First-principles data

BLYP run on SrCuTiH6 (F-43m, cubic), neutral copper vacancy (V_{Cu}), 36-atom cell, from the pure elements (remark: doubtful: it includes the strain energy of another functional's geometry) finished: defect formation energy = 0.23 eV
r2SCAN meta-GGA run on Ca2Au3InGa4 (P-4m2), neutral Ca-on-Au antisite (5-fold site), 30-atom cell, from the pure elements finished: defect formation energy = 2.17 eV
PET-OMAD-S (machine-learned potential) run on ordered ZnSe0.125Te0.875 (Cm, monoclinic), neutral tellurium vacancy (V_{Te}) (site 2 of 5), 32-atom cell, from the pure elements finished: defect formation energy = 2.96 eV
GGA-PBEsol run on InAl2Sb3 (Pm), neutral In vacancy (site 1 of 2), 24-atom cell, from the pure elements finished: defect formation energy = 2.24 eV
HSE06+D3(BJ) run on Ta2NbWS8 (Pmm2), neutral W-on-Ta antisite (site 1 of 2), 24-atom cell, from the pure elements (remark: doubtful: it includes the strain energy of another functional's geometry) finished: defect formation energy = 1.00 eV
GGA-PBEsol run on NiAu7 (Fm-3m, cubic), neutral nickel vacancy (V_{Ni}), 32-atom cell, Ni-rich finished: defect formation energy = 0.24 eV
GGA-PBEsol run on PdNi3Se6 (R3, rhombohedral), neutral native palladium interstitial (Pd_{i}), 30-atom cell, from the pure elements finished: defect formation energy = 0.01 eV
r2SCAN+D3(BJ) run on TiSnTaS6 (Cm, monoclinic), neutral native sulfur interstitial (S_{i}), 27-atom cell, from the pure elements finished: defect formation energy = 1.68 eV
HSE06 hybrid DFT run on Ta7VC8 (P-1), neutral Ta vacancy (site 4 of 4), 32-atom cell, from the pure elements (remark: doubtful: it includes the strain energy of another functional's geometry) finished: defect formation energy = 4.96 eV
PET-OMat-S (machine-learned potential) run on MgCd2Te3 (Cm), neutral Cd vacancy (site 1 of 4), 36-atom cell, from the pure elements finished: defect formation energy = 2.22 eV
HSE06 hybrid DFT run on Ba2CoGe2O7 (P-421m), neutral Co-on-Ge antisite, 24-atom cell, from the pure elements (remark: doubtful: it includes the strain energy of another functional's geometry) finished: defect formation energy = 2.85 eV
GGA-PBEsol run on ZnVAlO4 (Imma, orthorhombic), neutral oxygen vacancy (Vac_{O}) (next to 2 Al, 1 V and 1 Zn), 28-atom cell, from the pure elements finished: defect formation energy = 5.27 eV
GGA-PBEsol run on TiPdNiGa (F-43m, cubic), neutral gallium vacancy (V_{Ga}), 32-atom cell, from the pure elements finished: defect formation energy = 2.55 eV
PBEsol+D3(BJ) run on Ga3Al4P7 (R3, rhombohedral), neutral native aluminum interstitial (Al_{i}), 28-atom cell, from the pure elements (remark: doubtful: it includes the strain energy of another functional's geometry) finished: defect formation energy = 3.33 eV
HSE06 hybrid DFT run on CaMgLa2 (P4mm, tetragonal), neutral calcium-on-magnesium antisite defect (Ca_{Mg}), 32-atom cell, from the pure elements (remark: doubtful: it includes the strain energy of another functional's geometry) finished: defect formation energy = 0.51 eV
HSE06 hybrid DFT run on Ta2W2Ru (I4/mmm, tetragonal), neutral ruthenium-on-tantalum antisite defect (Ru_{Ta}), 25-atom cell, from the pure elements (remark: doubtful: it includes the strain energy of another functional's geometry) finished: defect formation energy = 1.51 eV
GGA-PBEsol run on NaScBi2O6 (R3, rhombohedral), neutral scandium-on-bismuth antisite defect (Sc_{Bi}) (site 2 of 2), 30-atom cell, from the pure elements finished: defect formation energy = -5.53 eV
MS-PBEl run on Ga5Al2N5P2 (P1), neutral Ga-on-Al antisite (3-fold site), 28-atom cell, from the pure elements (remark: doubtful: it includes the strain energy of another functional's geometry) finished: defect formation energy = 1.56 eV
GGA-PBEsol run on CaRh2Al2 (P4/nmm, tetragonal), neutral aluminum vacancy (V_{Al}) (5-fold site), 30-atom cell, from the pure elements finished: defect formation energy = 3.00 eV
HSE06 hybrid DFT run on Sc3Te4 (Cmmm, orthorhombic), neutral tellurium-on-scandium antisite defect (Te_{Sc}) (site 2 of 2), 28-atom cell, Sc-rich (remark: doubtful: it includes the strain energy of another functional's geometry) finished: defect formation energy = 5.40 eV
r2SCAN+SOC run on Nb6Mo5Pt (C2/m, monoclinic), neutral molybdenum-on-niobium antisite defect (Mo_{Nb}) (next to 7 Mo, 6 Nb and 1 Pt), 24-atom cell, from the pure elements (remark: doubtful: it includes the strain energy of another functional's geometry) finished: defect formation energy = 0.46 eV
DFT-LDA run on Ga6AlAsSb6 (Imm2, orthorhombic), neutral aluminum-on-antimony antisite defect (Al_{Sb}) (site 2 of 3), 28-atom cell, from the pure elements (remark: doubtful: it includes the strain energy of another functional's geometry) finished: defect formation energy = 1.49 eV
DFT-LDA run on Rb2TeBr4I2 (I4/m, tetragonal), neutral iodine vacancy (V_{I}), 36-atom cell, from the pure elements (remark: doubtful: it includes the strain energy of another functional's geometry) finished: defect formation energy = 1.72 eV
PET-OMAD-S (machine-learned potential) run on NbSi (P213, cubic), neutral hydrogen at an interstitial site (H_{i}), 32-atom cell, Si-rich finished: defect formation energy = -0.24 eV